First-principles data

Ag2BeGeS4 [#82], Sb_Ge center
functional: HSE06
trap level Et − Ev (+/0): 1.53 eV
trap depth Ec − Et (+/0): 1.13 eV
trap level Et − Ev (0/-): 1.73 eV
trap depth Ec − Et (0/-): 0.93 eV

barium chromium fluoride BaCrF4 [#140], (101)-oriented surface, top layer a half layer of Cr, then F, from the bulk band edges
functional: HSE06
valence band maximum below the vacuum level: 5.45 eV

cesium iodide CsI4 [#14], (102)-oriented surface, top layer I, then CsI
functional: r²SCAN+rVV10
surface formation energy: 0.14 J/m2

K2Ca(SO4)2·H2O [P21/m], (011) surface, ending in H (out of H2O) over O, OH (out of H2O) and O, from the bulk band edges
functional: HSE06
electron affinity: -0.14 eV

Ge5Si11 [Cm], (001) surface, ending in half a plane of Ge over Si, from the bulk band edges
functional: r2SCAN
valence band maximum below the vacuum level: 4.85 eV

BiHgO2Cl [#11]
functional: r²SCAN+rVV10
first-neighbor distance r(Bi–O): 2.12 Å
first-neighbor distance r(Hg–O): 2.29 Å
first-neighbor distance r(Hg–Cl): 2.51 Å

Sr5SeS4 [C2/m], (31-2) surface, ending in Sr5SeS4 over Sr5SeS4
functional: r²SCAN+rVV10
surface formation energy: 0.55 J/m2

β-gallium oxide, C_O-Li_i pair
functional: HSE06
net spin moment at charge +1: 0 μB
net spin moment at charge -1: 0 μB